Simulation summary

PBE0-D3(BJ) run on gas-phase reaction BiH2(NH2) → BiH2 + NH2 finished: Bi-N bond length to the leaving ligand in the reactant = 2.148 Å, overall Wiberg-Mayer bond order between the leaving ligand and the rest of the complex = 0.91, relaxed force constant of the bond that breaks = 210 N/m, net Bader charge on the leaving group in the reactant = -0.46 e, unrelaxed electronic dissociation energy = 236 kJ/mol